## Al(CH3)2 adsorbed on Al/Rh-terminated RhAl(110) precovered with 3.0 PF3 per nm², 1.01 nm² cell
rev-vdW-DF2 results
shortest bond from adsorbate Al to surface Rh: 2.43 Å
shortest bond from adsorbate Al to surface Al: 2.96 Å
shortest bond from adsorbate C to surface Rh: 2.26 Å
longest Al-C bond length within the adsorbate: 2.38 Å
C-H bond length within the adsorbate: 1.10 Å

## AlF₂ adsorbed on the Rh(100) surface
rev-vdW-DF2 results
shortest bond from adsorbate Al to surface Rh: 2.56 Å
shortest bond from adsorbate F to surface Rh: 2.36 Å
longest Al-F bond length within the adsorbate: 1.73 Å